Computed values

Crystal & Space group & System & Method & Calculated direct gap Eg,dir [eV] \\
\hline
Mo3WS5Se3 & P3m1 & -1.6% biaxial strain in the (0001) plane & HSE06@PBE & 2.219 \\